Simulation summary

Task: estimate the PBE+D3(BJ) result for BiSb3Te6 (Cm, no. 8).
Answer: formation energy -0.10 eV/atom

Task: estimate the LDA result for a neutral bismuth vacancy defect (Vac_Bi) (next to 3 Ag) in Ba2AgAuBi2 (P-6m2, no. 187) (24-site supercell).
Answer: mean outward shift of the defect site's first shell of neighbours -0.069 Å and largest shift of a host atom 0.069 Å

Task: estimate the PBE result for GaAl4As5 (R3m, no. 160).
Answer: formation energy -0.46 eV/atom

Task: estimate the r2SCAN result for a sheet of AlB2N3.
Answer: mean in-plane Young's modulus of the sheet 196.4 N/m

Task: estimate the PBEsol result for Cs2H4AsPO8 (Pm, no. 6) (remark: doubtful: the cell and its end members may not have kept one structure).
Answer: energy of mixing from CsH2AsO4 and CsH2PO4 in the P21/m structure 3.341 meV/atom

Q: What does PBEsol give for SrNi2Ge2(100) (I4/mmm, no. 139) (d_slab = 6.3 Å)?
A: The density of states within about 0.2 eV of the Fermi level is 0.500 states/eV per atom.

Q: What does PBEsol give for B11 TiAg(110) (d_slab = 4.1 Å)?
A: The work function is 3.98 eV.

Task: estimate the PET-OMAD-S+D3(BJ) (machine-learned potential) result for MoW3O8 (P-6m2, no. 187).
Answer: shear modulus (Hill average) 59.38 GPa, Young's modulus (Hill average) 149.2 GPa and highest zone-centre vibration of the computed cell 711.9 cm⁻¹

Q: What does PBE give for Sb2Y3Al3N8 (Pm, no. 6) (remark: doubtful)?
A: The electron effective mass is 0.65 m_e.

Task: estimate the r2SCAN result for a nanosheet of ZrTiSe2Te2 (Pm, no. 6) (1-layer slab).
Answer: work function 5.05 eV

Q: What does r2SCAN give for ZrSi5N8 (I-4, no. 82)?
A: The lattice constant a is 6.678 Å and the lattice constant c is 6.596 Å.

Task: estimate the GFN1-xTB (tight binding) result for AlGaAs2 (Cm, no. 8).
Answer: highest zone-centre vibration of the computed cell 323.0 cm⁻¹